Simulation summary

| formula | symmetry | case | method | result | experiment |
|---|---|---|---|---|---|
| CsGeTaS5 | P-1 | (001)-plane biaxial strain: +3.6% | DFT (PBEsol) | electron band mass 0.55 m_e | - |
| Y2Fe8SiGe | Immm | - | MVS | net magnetic moment μ 1.6 μB per atom | - |
| Ru2CuAl6 | C2/m | +2.4% uniaxial strain along [100], other dimensions held | AM05 | electronic density of states near the Fermi level (within about 0.2 eV) 0.220 states/eV per atom | - |
| CrN | P-6m2 | - | r2SCAN meta-GGA | E_form -0.5 eV per atom | CrN (Fm-3m): formation enthalpy -29.8 kcal/mol (298 K) |